First-principles data

Crystal & Space group & System & Theory & Remark & Result \\
\hline
ruthenium & No. 194 & ordered Cd-for-Ru substitution (1 per 16 Ru sites), neutral Ru15Cd cell of symmetry P-6m2 & r2SCAN & - & average lattice constant a (per host unit cell) 2.721 Å; mean c lattice constant per host cell 4.307 Å \\
amorphous Ga-Zn-O with Ga:Zn = 1:1 & - & O atom (bonded to 1 Ga and 2 Zn; 3.12 Å from the defect) at an O vacancy (charge +2; the missing O was bonded to 2 Ga and 1 Zn; nearest metals Ga at 1.8 Å, Zn at 2.5 Å, Ga at 2.6 Å, Ga at 2.7 Å and Ga at 3.4 Å) & HSE06 on r2SCAN geometries & such values missed their lab check; a learned potential made the glass; includes a lasting rearrangement of the glass; the sign means little, as η is near 1 & oxygen-17 quadrupolar coupling C_Q -4.19 MHz \\
a Si vacancy near the interface of Si3N4 on Si(111) & - & 7.0 Å into the Si from interface 1, at a site bonded to 4 Si & TASK & one site in one model; one charge is only metastable; the same calculation in HSE06 missed its lab check & E(+2/+1) − E$_{V}$, with E$_{V}$ of Si -0.55 eV; E(+1/0) − E$_{V}$, with E$_{V}$ of Si -0.37 eV \\
3C-silicon carbide & - & Be substituting for Si (BeSi), 3C polytype, charge -1, spin 1/2, about C3v symmetry, nucleus: Si with 4 C at 1.86 to 1.90 Å, 4.87 Å from the atom with the most spin, mean of 3 alike & PBEsol on HSE06 geometries & - & integrated spin magnetization in the atom's Voronoi volume 0.009 electrons \\
amorphous Al3O3N & - & reaction Al-O + HBr → Al-Br + H-O of one molecule with one Al-O bond, mean over 3 typical bonds & rev-vdW-DF2 on r2SCAN+rVV10 geometries & the same calculation in r2SCAN+rVV10 missed its lab check on reaction energies; a learned potential made the glass; the search is unsure in glasses with a metal; many such bonds gave no path; at some sites the attacked bond doesn't fully break; at some sites it includes a lasting rearrangement of the glass & E(product) − E(empty glass) − E(free molecule) 3.47 eV \\
gas-phase reaction MoH2Cp2 + SiF(OH)(OSiH3)2 → MoH(OSiF(OSiH3)2)Cp2 + H2 & - & second reactant: a molecular model of a silanol beside a fluoride; surface modeled: silica & r2SCAN-D4//ωB97X-D3(BJ) & not checked against measurements & activation enthalpy ΔH‡ at 298 K for the singlet pathway from isolated reactants 133.9 kJ mol⁻¹ \\
diamond (carbon) & - & B–Al complex (BC–AlC), charge +1, spin 1/2, about Cs symmetry, nucleus: Al with 3 C at 1.80 to 1.84 Å and 1 B at 1.92 Å, part of the defect, 1.84 Å from the atom with the most spin & DD-PBE0 on HSE06 geometries & probably depends on the cell's size; the isotropic part lacks core polarization & isotropic hyperfine parameter a for ²⁷Al -51.0 MHz; axial part b of the aluminum-27 hyperfine interaction (A∥ = A$_{iso}$ + 2b) 17.4 MHz \\
bare C54-TiSi2(001) & - & C atom (bonded to 3 H and C, and to Ti of the surface; one of 2 alike) of intact adsorbed Ti(OiPr)4, coverage 0.64 per nm² & r2SCAN+rVV10 & the thin slab distorts; the surface is metastable, as it has a lower form & smallest bonded C–H distance 1.09 Å; maximum bond distance r$_{max}$(C–H) 1.11 Å; C-C bond distance 1.54 Å; length of the C-Ti bond to the substrate 2.73 Å; Δz above the uppermost heavy atom of the adsorbate-free surface 2.7 Å \\
aqueous equilibrium [MoO2(HPO4)(OH)(H2O)2]⁻ ⇌ [MoO3(HPO4)]²⁻ + 2 H2O + H⁺ & - & ligand, in any protonation state: phosphate & DLPNO-CCSD(T)/CBS//B3LYP-D4 plus ωB97M-V/SMD solvation with no outer waters and a literature proton hydration energy & the same calculation in ωB97M-V/SMD missed its lab check; the method's mean absolute error on like measurements is 4.4 log units & acid dissociation exponent at 25 °C 2.3 \\
clean (0001) face of AlN in the (2×2) aluminum-adatom phase & - & reaction AsH3(g) → AsH2* + H* (dissociative adsorption; AsH2 goes to the Al rest atom and H to the Al adatom) at an adatom and the nearest rest atom (bare Al and bare Al), 1.00 nm² cell & HSE06-D3(BJ)//r2SCAN+rVV10 & not checked against measurements; one fragment hasn't reached its own site; other bonds change too & ΔE$_{rxn}$ (separated reactants → product) -2.41 eV \\
an adlayer of MoCp on Si-terminated Mo5Si3(110) & - & 1.01 nm² cell & rev-vdW-DF2 & not checked against measurements; at best metastable in rev-vdW-DF2; a forced packing, past saturation; the program warned about an electronic state & integral formation energy per adsorbate at 6.0 nm⁻², Mo(s)/CH$_{4}$(g)/H$_{2}$(g) references 6.40 eV \\
monoclinic ZrO2 & P21/c & Hf on Zr's site next to N on O's site, charge 0, spin 1/2, on the O site with 3 Zr at a mean 2.09 Å, about C1 symmetry, nucleus: Zr with 6 O at 2.04 to 2.27 Å and 1 N at 2.20 Å, 2.2 Å from the atom with the most spin & PBEsol on HSE06 geometries & this charge is never the stable one; the isotropic part lacks core polarization & axial hyperfine parameter b of ⁹¹Zr (defined by A∥ = a + 2b) 0.41 MHz \\
a-In-Ga-Zn-O (In:Ga:Zn = 2:3:1) containing an O_i defect & - & mean over sites & HISS + transition-state theory with r2SCAN prefactors & a learned potential made the glass; not checked against measurements; it may sooner change its charge at some sites; a lower hop is often missed & log10 of the excess O²⁻ hopping rate in s⁻¹ over the lowest barrier, charge state -2, at 100 °C 0.6; log10 of the excess O²⁻ hopping rate in s⁻¹ over the lowest barrier, charge state -2, at 250 °C 4.1; log10 of the excess O²⁻ hopping rate in s⁻¹ over the lowest barrier, charge state -2, at 400 °C 6.1 \\
amorphous In-Ga-O with In:Ga = 3:1 & - & O atom (bonded to 3 In; 3.73 Å from the defect) at interstitial H (charge -1; as H on metal; nearest metals In at 1.8 Å, In at 1.9 Å, Ga at 2.8 Å, In at 3.1 Å and In at 3.4 Å) & HSE06 on r2SCAN geometries & such values missed their lab check; a learned potential made the glass; usually not the lowest form at this charge & oxygen-17 quadrupolar coupling C_Q 5.52 MHz \\
MoF6 adsorbed on Si-terminated Mo3Si(110) precovered with 5.9 CH3 per nm² & - & 1.35 nm² cell & r2SCAN+rVV10//rev-vdW-DF2 & the same calculation in rev-vdW-DF2 missed its lab check on clean surfaces; the layer rearranges into a higher form than its reference, and a lower one may exist & adsorption energy (negative values indicate binding) -2.47 eV; adsorption energy penalty vs. the clean surface (positive = weaker binding) 0.12 eV \\
SiBr$_{2}$Cl(ads) → SiBrCl(ads) + Br(ads) on tetragonal MoSi$_{2}$(110) (Mo/Si termination) & - & - & optB88-vdW//rev-vdW-DF2 & not checked against measurements & energy of reaction with all species adsorbed separately -0.06 eV \\
TaN & P-62m & I trapped at a vacancy of N, I next to 5 Ta and 6 N & r2SCAN & - & lowest of the three local vibrational mode energies of I (host atoms fixed) 29 meV; energy quantum of the second-highest of the three localised iodine vibrations with the host held fixed 32 meV; energy of the highest of the three local vibrational modes of I in a frozen host lattice 36 meV \\
beta-gallium oxide & No. 12 & In–Fe complex (InGa–FeGa), charge +1, spin 2, on the Ga site with 6 O at a mean 2.00 Å and the Ga site with 6 O at a mean 2.00 Å, about C1 symmetry, nucleus: O with 2 Ga at 1.84 Å and 1 Fe at 1.97 Å, 1.97 Å from the atom with the most spin & r2SCAN on HSE06 geometries & the ground state is unsure & nuclear quadrupole coupling constant of ¹⁷O 5.64 MHz; integrated spin magnetization in the atom's Voronoi volume 0.160 electrons \\
amorphous mixed oxide of indium, gallium and zinc in the atomic proportions 3:1:1 & - & O atom (bonded to 1 In, 1 Ga and 1 Zn at 1.88 to 2.10 Å), defect-free, quenched sample 8 & r2SCAN with semicore states & such values missed their lab check; a learned potential made the glass & oxygen-17 quadrupolar coupling C_Q 3.34 MHz \\
cleavage of the Si–O bond of a Si(OH)$_{2}$-O unit in the ring cluster Si(OH)$_{2}$O(SiH$_{2}$O)$_{4}$ (modelling SiO$_{2}$) by HF$_{2}$⁻ in aqueous solution & - & 3 further explicit waters, etchant at 1 mol/L, associative path & ωB97M-V/SMD//B3LYP-D4 & this method missed its lab check; rough, as its top isn't a saddle & gas-phase electronic energy component of the Gibbs free energy of activation at 25 °C -79.8 kJ mol⁻¹; implicit solvation contribution to the free energy barrier at 25 °C 53.8 kJ mol⁻¹; ZPE contribution to ΔG‡ at 25 °C 7.7 kJ mol⁻¹; thermal contribution to the activation enthalpy (excluding zero-point energy) at 25 °C 0.3 kJ mol⁻¹; entropic barrier −TΔS‡ at 25 °C 56.6 kJ mol⁻¹ \\
cubic boron nitride & - & vacancy–Si complex (VB–SiB), charge 0, Cs symmetry, atom: the defect's Si, with 4 N as neighbours & r2SCAN & - & Einstein frequency along the stiffest axis (all other atoms fixed) 740 cm⁻¹; Einstein-oscillator wavenumber ν̃_E for one atom vibrating along its second-stiffest axis in an otherwise rigid lattice 674 cm⁻¹; lowest principal Einstein frequency of the atom with the rest of the lattice held fixed 613 cm⁻¹ \\
gas-phase reaction AlMeCl2(PH3) → AlMeCl2 + PH3 & - & - & a collision-limit estimate on r2SCAN-D4//PBE0-D3(BJ) & not checked against measurements & upper limit of log10 k∞ (k∞ in s⁻¹) at 200 °C 10.5; upper limit of log10 k∞ (k∞ in s⁻¹) at 300 °C 11.7; upper limit of log10 k∞ (k∞ in s⁻¹) at 400 °C 12.5 \\
adsorbed Al adatom on a free-standing single puckered layer of GeSe & - & - & rev-vdW-DF2 & - & stable charge state at midgap Fermi level 1 e \\
diniobium nitride & No. 162 & Pt diffusing by the vacancy mechanism, on Nb's site, paired with a vacancy of Nb & optB86b-vdW on r2SCAN geometries & not checked against measurements; activation energies built on it missed their lab check & in-plane migration barrier, (001) plane 3.02 eV; upper bound on the 3D migration barrier 3.08 eV; E$_{saddle}$,max (solute hops) − E$_{min}$ (solute–vacancy pair) 0.89 eV \\
O-O-bond-conserving cleavage of the Si-N bond of Si(NH$_{2}$)$_{3}$-N(SiH$_{3}$)$_{2}$ by H$_{2}$O$_{2}$ in water (cluster model of silicon nitride) & - & 3 further explicit waters, etchant at 1 mol/L, associative path & LC-ωPBE-D3(BJ)/SMD//B3LYP-D4 & this method missed its lab check; no saddle was found, so a constrained structure stands in for it & fourth transition-state free energy with respect to infinitely separated reactants (silicon–nitrogen bond cleavage, 25 °C) 56.8 kJ mol⁻¹ \\
wurtzite gallium nitride & - & S–Fe complex (SN–FeGa), charge 0, Cs symmetry, local vibrational mode: the highest of 3, mainly a stretch of Ga-S, in a phonon gap & PBEsol at r2SCAN's lattice & its lab check passed, but had no case like this & wave number within the harmonic approximation 406 cm⁻¹ \\
reaction C6H6* → cyclo[CCHCHCHCHCH]* + H* on Si-terminated tetragonal WSi2(112) precovered with 14.5 Si per nm² & - & 1.24 nm² cell & r2SCAN+rVV10//rev-vdW-DF2 & the same calculation in rev-vdW-DF2 missed its lab check on clean surfaces' barriers; the search may have missed a lower arrangement of the layer & apparent activation barrier, referenced to the gas-phase reactant 0.02 eV; change in apparent activation energy relative to the clean surface, both measured from the gas phase -0.30 eV \\
hydroxylated (101) face of α-cristobalite SiO$_{2}$ with 4.9 OH nm⁻² present as single silanols & - & gain peak (mostly the O-H stretch of weakly hydrogen-bonded OH bonded to Si; the higher in wavenumber of 2 such) in the infrared difference spectrum (after less before, reacting groups only, field normal to the surface, 20 cm-1 line width) of the step Mg-O-H* + HfCl4 → Mg-O-HfCl3* + HCl (earlier: MgCp2 binds at O-H and loses Cp as CpH, then H2O replaces the grafted group's Cp with OH, releasing CpH), 1.6 nm² cell & r2SCAN+rVV10 & such values missed their lab check in r2SCAN+rVV10; other bonds also changed, which the equation doesn't show; the product may have lower forms & wave number (harmonic) 3790 cm⁻¹ \\
surface dissociation step TiCl$_{3}$* + * → TiCl$_{2}$* + Cl* on Si/Ti-terminated Ti$_{5}$Si$_{3}$(0001) & - & - & rev-vdW-DF2 & the program warned about an electronic state & transition-state Ti–Cl bond length for the bond being broken 2.91 Å; imaginary frequency of the transition state (magnitude, rigid slab) 97 cm⁻¹; net Bader charge of the adsorbate at the transition state -0.73 e; zero-point energy contribution to the forward activation barrier -0.01 eV \\
interstitial oxygen close to the interface between Al$_{2}$O$_{3}$ and Al$_{0.25}$Ga$_{0.75}$N(0001) & - & 5.4 Å into the Al0.25Ga0.75N from interface 2, the N face, (000-1), of Al0.25Ga0.75N against Al2O3, bonded to 2 Al + 2 Ga at charge +2, bonded to 2 Al + 1 N at charge 0, Fermi level at the VBM of Al0.25Ga0.75N, against O2 molecules & HISS & one site in one model; includes a wider rearrangement of the stack; the defect moves or rebonds away from this site; not checked against measurements & ΔH$_{f}$ (q = +2) -2.76 eV; ΔH$_{f}$ (q = +1) -0.89 eV \\
clean GaAs(111)B-2×2 & - & reaction GaCl3(g) → GaCl2* + Cl* (dissociative adsorption) at two atoms of one trimer (bare As and bare As), 1.66 nm² cell & r2SCAN+rVV10 & this method missed its lab check on barriers & barrier height referenced to the adsorbed state 1.27 eV; energy of the transition state above the separated reactants 0.38 eV; reverse barrier height E$_{b}$,rev 0.74 eV \\
amorphous Ga-Zn-O with Ga:Zn = 5:1 & - & O atom (neighbours Ga at 1.83 Å (which has 4 O), Ga at 1.88 Å (4 O), Ga at 1.90 Å (4 O); 3.55 Å from the defect) at an O vacancy with one H 3.9 Å away (charge +1; as H on metal; the missing O was bonded to 3 Ga; the metals nearest to the vacant site are Ga at 1.8 Å, Ga at 2.1 Å, Ga at 2.4 Å, Ga at 2.9 Å and Ga at 3.2 Å) & LAK on r2SCAN geometries & such values missed their lab check; a learned potential made the glass & oxygen-17 quadrupolar coupling C_Q 5.25 MHz; EFG asymmetry parameter η 0.02 \\